DFT results

[DFT-PBEsol] monoclinic Mg2Sb2O7 [C2/m]: average electronic part of the relative permittivity = 3.540, static refractive index n(0) averaged over directions = 1.881
[DFT-PBEsol] hexagonal Pd3Ni13 [P-6m2], under 5 GPa: unit-cell parameter a = 4.998 Å, lattice parameter c = 8.147 Å, volumetric mass density = 10.20 g cm⁻³, average nearest-neighbor distance ⟨d_NN⟩ = 2.448 Å, shortest Pd nearest-neighbour distance = 2.500 Å, longest center-to-vertex distance in the Pd coordination polyhedron = 2.546 Å
[WC] cubic MgZrIrAl [F-43m]: wavenumber of the lowest-lying optical phonon at the Brillouin zone centre (negative if imaginary) = 149.0 1/cm
[DFT-r2SCAN] tetragonal Pt2Ni2AgRu3 [I4mm]: atomic volume = 14 Å3/atom
[RPA@r²SCAN] MoRu5 [Cmmm]: enthalpy of formation = 0.1 eV atom⁻¹
[r²SCAN-L] hexagonal MnNiSi [P6_3/mmc] (remark: doubtful: it includes the strain energy of another functional's geometry): enthalpy of formation = -0.4 eV atom⁻¹
[DFT-HSE06] KInBiH [P3m1]: calculated smallest direct gap = 0.492 eV
[DFT-HSE06] trigonal Zr6C2N [P-31m] (remark: without LO-TO splitting): highest Γ-point phonon frequency = 594 1/cm